First-principles data

α-cristobalite SiO2(101) slab bearing 4.9 single silanols (≡Si-OH) per square nanometer of surface, band of the O-H stretch of weakly hydrogen-bonded OH bonded to Si (2 modes per cell) at the reacting site after the step O-MoCl4* + SiH4 → O-MoHCl3* + SiH3Cl (earlier: MoCl5 binds at O-H and loses Cl as HCl), 1.6 nm² surface cell by rev-vdW-DF2 (remark: the product may have lower forms) -> d_avg of the bonds involved in the stretching mode 0.976 Å